DFT results

ωB97M-V/SMD//B3LYP-D4 gives the aqueous cleavage of the Ge-Ge bond of GeH2(GeH3)-GeH3 (a cluster model of germanium) by HF with HCl (3 further explicit waters, etchant at 1 mol/L, its parts already together, an alternative to the lowest path found, dissociative path) (remark: this method missed its lab check; rough, as a constrained structure stands in for a saddle; ωB97M-V's barriers for Ge and SiGe are far above those from measured etch rates) an activation free energy at 25 °C (largest rise from the reactants or any earlier minimum) of 174.5 kJ/mol.

LC-ωPBE-D3(BJ)/SMD//B3LYP-D4 predicts that Si–C bond scission by water in the low-k SiOCH cluster model SiF3–CH3 under aqueous conditions (associative mechanism, in pure water, 3 extra water molecules treated explicitly) (remark: this method missed its lab check) has an activation free energy at 25 °C (largest rise from the reactants or any earlier minimum) of 149.2 kJ/mol and a log10 of the Eyring rate constant per bond (s⁻¹) in pure water at 25 °C of -13.3.

LC-ωPBE-D3(BJ)/SMD//B3LYP-D4 predicts that the aqueous cleavage of the Si-N bond of Si(NH2)2F-NH2 (a cluster model of silicon nitride) by HF2⁻ (3 further explicit waters, etchant at 1 mol/L, an alternative to the lowest path found, associative path) (remark: this method missed its lab check; ωB97M-V's Si-N barriers are far below those from measured etch rates) has an activation free energy at 25 °C (largest rise from the reactants or any earlier minimum) of 43.8 kJ/mol.

LC-ωPBE-D3(BJ)/SMD//B3LYP-D4 predicts that the aqueous oxidation of the Si-Si bond of Si(OSiH3)2(SiH3)-SiH3 (a cluster model of silicon under its native oxide) by H2O2 (reactants plus 3 explicit H2O, etchant conc. 1 M, multistep oxidative route) (remark: this method missed its lab check) has an activation free energy at 25 °C (largest rise from the reactants or any earlier minimum) of 118.7 kJ/mol and a log10(k_Eyring/s⁻¹) per bond at 25 °C with 1 mol/L etchant of -8.0.

ωB97M-V/C-PCM//B3LYP-D4 gives aqueous-phase scission of the tin–oxygen bond in Sn(OH)3-OSn(OH)3 (a molecular model for SnO2) by the F⁻ ion (4 added explicit waters, c(etchant) = 1 mol/L, via initial addition of the new group to the metal) (remark: this method missed its lab check; the metal has fewer neighbors than in many solids, so may react far more easily than its film; the metal may hold too few waters; ωB97M-V's barriers on metals are below measured ones; forms with a further bridge, which can be much lower, were left out) an activation free energy at 25 °C (largest rise from the reactants or any earlier minimum) of 50.7 kJ/mol and a log10(k_Eyring/s⁻¹) per bond at 25 °C with 1 mol/L etchant of 3.9.

ωB97M-V/C-PCM//B3LYP-D4 gives hydrolysis of the Ta–O bond in the Ta2O5 cluster model TaO(OH)2-OTaO(OH)2 by H2O in aqueous solution (hydrolysis in pure H₂O, 3 explicit waters in addition to the reactants) (remark: this method missed its lab check; the metal has fewer neighbors than in many solids, so may react far more easily than its film; the metal may hold too few waters; ωB97M-V's barriers on metals are below measured ones; forms with a further bridge, which can be much lower, were left out) an activation free energy at 25 °C (largest rise from the reactants or any earlier minimum) of 90.2 kJ/mol and a log10 of the Eyring rate constant per bond (s⁻¹) in pure water at 25 °C of -3.0.

r²SCAN-D4/SMD//B3LYP-D4 predicts that the aqueous reaction in which the HO2⁻ anion oxidizes the silicon–germanium bond of the SiGe model cluster SiH2(OH)-Ge(GeH3)3 (reactants plus 3 explicit H2O, etchant conc. 1 M, multistep oxidative route) (remark: this method missed its lab check; ωB97M-V's barriers for Ge and SiGe are far above those from measured etch rates) has an activation free energy at 25 °C (largest rise from the reactants or any earlier minimum) of 32.2 kJ/mol and a log10(k_Eyring/s⁻¹) per bond at 25 °C with 1 mol/L etchant of 7.1.

LC-ωPBE-D3(BJ)/SMD//B3LYP-D4 predicts that the aqueous cleavage of the Al-N bond of [Al(OH)3-NH2]⁻ (a cluster model of AlN in an alkali) by HF with H3O⁺ (pathway with the new ligand coordinating to the metal first, 3 additional explicit waters, preformed etchant complex at 1 mol/L) (remark: this method missed its lab check; the metal has fewer neighbors than in many solids, so may react far more easily than its film; the metal may hold too few waters; ωB97M-V's barriers on metals are below measured ones) has an activation free energy at 25 °C (largest rise from the reactants or any earlier minimum) of 29.6 kJ/mol and a log10 of the Eyring rate constant per bond (s⁻¹) at 25 °C and 1 M preassociated etchant of 7.6.

PBE0-D3(BJ)/SMD//B3LYP-D4 predicts that NH3-assisted hydrolysis of the Si-Cl bond of Si(SiH3)3-Cl (cluster model of halogen-etched Si) in water (3 extra explicit H2O, [etchant] = 1 M, associative pathway) (remark: this method missed its lab check; rough, as its top isn't a saddle) has an activation free energy at 25 °C (largest rise from the reactants or any earlier minimum) of 32.1 kJ/mol and a log10(k_Eyring/s⁻¹) per bond at 25 °C with 1 mol/L etchant of 7.2.

r²SCAN-D4/SMD//B3LYP-D4 predicts that the splitting of the silicon model compound Si(OH)3-SiH2OH at the Si-Si bond by the OH⁻ anion in water (3 extra explicit H2O, [etchant] = 1 M, associative pathway) (remark: this method missed its lab check) has an activation free energy at 25 °C (largest rise from the reactants or any earlier minimum) of 55.3 kJ/mol and a log10(k_Eyring/s⁻¹) per bond at 25 °C with 1 mol/L etchant of 3.1.

r²SCAN-D4/SMD//B3LYP-D4 gives the aqueous cleavage of the Ga-P bond of Ga(OH)2(H2O)-PH2 (a cluster model of GaP) by acid hydrolysis with H3O⁺ (1 further explicit water, etchant at 1 mol/L, hydrolysis) (remark: this method missed its lab check; the metal has fewer neighbors than in many solids, so may react far more easily than its film; the metal may hold too few waters; with so few waters the separated reactants lie too high, so the etchant seems too reactive; ωB97M-V's barriers on metals are below measured ones) an activation free energy at 25 °C (largest rise from the reactants or any earlier minimum) of 51.8 kJ/mol and a log10(k_Eyring/s⁻¹) per bond at 25 °C with 1 mol/L etchant of 3.7.

ωB97M-V/SMD//B3LYP-D4 gives the Si-N cleavage reaction in silicon nitride wet etching by aqueous HF2⁻ (model cluster Si(NHSiH3)(NH2)2-NHSiH3) (explicit solvation by 3 further H2O, 1 mol dm⁻³ etchant, associative mechanism as an alternative to the lowest route found) (remark: this method missed its lab check; ωB97M-V's Si-N barriers are far below those from measured etch rates) an activation free energy at 25 °C (largest rise from the reactants or any earlier minimum) of 73.2 kJ/mol.

ωB97M-V/SMD//B3LYP-D4 gives the aqueous cleavage of the Si-O bond of Si(CH3)3-OSi(OH)3 (a cluster model of a silylated oxide or low-k film) by HF2⁻ with NH4⁺ (3 further explicit waters, etchant at 1 mol/L, its parts already together, direct path with no adduct) (remark: this method missed its lab check) an activation free energy at 25 °C (largest rise from the reactants or any earlier minimum) of 77.3 kJ/mol and a log10 of the Eyring rate constant per bond (s⁻¹) at 25 °C and 1 M preassociated etchant of -0.7.

PBE0-D3(BJ)/SMD//B3LYP-D4 gives aqueous Zr-O scission with NH3 as the etching species (Zr(OH)3-OZr(OH)3 cluster for ZrO2) (3 added explicit waters, c(etchant) = 1 mol/L, via initial addition of the new group to the metal) (remark: this method missed its lab check; the metal has fewer neighbors than in many solids, so may react far more easily than its film; the metal may hold too few waters; ωB97M-V's barriers on metals are below measured ones; forms with a further bridge, which can be much lower, were left out) an activation free energy at 25 °C (largest rise from the reactants or any earlier minimum) of 57.5 kJ/mol and a log10(k_Eyring/s⁻¹) per bond at 25 °C with 1 mol/L etchant of 2.7.

r²SCAN-D4/SMD//B3LYP-D4 predicts that the aqueous cleavage of the Si-O bond of SiF3-OSi(OH)3 (a cluster model of SiO2) by water (helped by NH4⁺) (3 further explicit waters, etchant at 1 mol/L, associative path) (remark: this method missed its lab check) has an activation free energy at 25 °C (largest rise from the reactants or any earlier minimum) of 34.2 kJ/mol and a log10(k_Eyring/s⁻¹) per bond at 25 °C with 1 mol/L etchant of 6.8.

r²SCAN-D4/SMD//B3LYP-D4 predicts that the cleavage of the Si-N bond in Si(OH)3-NH2 (a Si3N4 model cluster) by aqueous F⁻ (no further explicit waters, etchant at 1 mol/L, associative path) (remark: this method missed its lab check; with so few waters the separated reactants lie too high, so the etchant seems too reactive; ωB97M-V's Si-N barriers are far below those from measured etch rates) has an activation free energy at 25 °C (largest rise from the reactants or any earlier minimum) of 54.5 kJ/mol and a log10(k_Eyring/s⁻¹) per bond at 25 °C with 1 mol/L etchant of 3.3.

ωB97M-V/SMD//B3LYP-D4 predicts that aqueous Si-Ge scission with HF2⁻ as the etching species (SiH2(OH)-GeH3 cluster for SiGe) (3 extra explicit H2O, [etchant] = 1 M, associative pathway) (remark: this method missed its lab check; ωB97M-V's barriers for Ge and SiGe are far above those from measured etch rates) has an activation free energy at 25 °C (largest rise from the reactants or any earlier minimum) of 50.2 kJ/mol, a log10(k_Eyring/s⁻¹) per bond at 25 °C with 1 mol/L etchant of 4.0 and a base-10 logarithm of the second-order rate constant per bond in L/(mol·s) from the Eyring equation at 25 °C and infinite dilution of 4.0.

ωB97M-V/C-PCM//B3LYP-D4 predicts that the aqueous cleavage of the Si-C bond of Si(OH)3-CH=CH2 (a cluster model of a low-k film, as made or after a plasma) by HF (3 extra explicit H2O, [etchant] = 1 M, direct, adduct-free alternative to the lowest pathway found) (remark: this method missed its lab check) has an activation free energy at 25 °C (largest rise from the reactants or any earlier minimum) of 156.6 kJ/mol.

ωB97M-V/SMD//B3LYP-D4 gives the splitting of the silicon model compound SiH(SiH3)2-SiH3 at the Si-Si bond by the HF2⁻ anion in water (3 extra explicit H2O, [etchant] = 1 M, associative pathway) (remark: this method missed its lab check) an activation free energy at 25 °C (largest rise from the reactants or any earlier minimum) of 108.5 kJ/mol, a log10(k_Eyring/s⁻¹) per bond at 25 °C with 1 mol/L etchant of -6.2 and a base-10 logarithm of the second-order rate constant per bond in L/(mol·s) from the Eyring equation at 25 °C and infinite dilution of -6.2.

ωB97M-V/SMD//B3LYP-D4 predicts that the aqueous cleavage of the Ga-O bond of Ga(OH)2(H2O)-OGa(OH)2(H2O) (a cluster model of Ga2O3) by acid hydrolysis with H3O⁺ (3 further explicit waters, etchant at 1 mol/L, hydrolysis) (remark: this method missed its lab check; the metal has fewer neighbors than in many solids, so may react far more easily than its film; the metal may hold too few waters; ωB97M-V's barriers on metals are below measured ones; forms with a further bridge, which can be much lower, were left out) has an activation free energy at 25 °C (largest rise from the reactants or any earlier minimum) of 36.7 kJ/mol and a log10(k_Eyring/s⁻¹) per bond at 25 °C with 1 mol/L etchant of 6.4.

ωB97M-V/C-PCM//B3LYP-D4 gives the oxidative attack of HO2⁻ on the Si–Si bond of the SiHF2–SiH3 cluster model of Si in water (3 additional explicit waters, etchant concentration 1 mol L⁻¹, via a stepwise oxidation mechanism, not the lowest route located) (remark: this method missed its lab check; rough, as a constrained structure stands in for a saddle) an activation free energy at 25 °C (largest rise from the reactants or any earlier minimum) of 77.7 kJ/mol.

r²SCAN-D4/SMD//B3LYP-D4 gives the Si-N cleavage reaction in silicon nitride wet etching by aqueous OH⁻ (model cluster Si(NHSiH3)2(NH2)-NH2) (3 extra explicit H2O, [etchant] = 1 M, associative pathway) (remark: this method missed its lab check; ωB97M-V's Si-N barriers are far below those from measured etch rates) an activation free energy at 25 °C (largest rise from the reactants or any earlier minimum) of 56.6 kJ/mol and a log10(k_Eyring/s⁻¹) per bond at 25 °C with 1 mol/L etchant of 2.9.

ωB97M-V/C-PCM//B3LYP-D4 gives the attack of H3PO4(aq) that breaks the Si–N bond of Si(NHSiH3)2F-NHSiH3 (a cluster representing silicon nitride) (3 extra explicit H2O, [etchant] = 1 M, associative pathway) (remark: this method missed its lab check; ωB97M-V's Si-N barriers are far below those from measured etch rates) an activation free energy at 25 °C (largest rise from the reactants or any earlier minimum) of 47.1 kJ/mol and a log10(k_Eyring/s⁻¹) per bond at 25 °C with 1 mol/L etchant of 4.5.

ωB97M-V/SMD//B3LYP-D4 predicts that aqueous Si-O scission with HCl as the etching species (SiF3-OSi(OH)3 cluster for SiO2) (associative reaction path, 1 M etchant as a preformed complex, 3 added explicit waters) (remark: this method missed its lab check) has an activation free energy at 25 °C (largest rise from the reactants or any earlier minimum) of 71.5 kJ/mol and a log10 of the Eyring rate constant per bond (s⁻¹) at 25 °C and 1 M preassociated etchant of 0.3.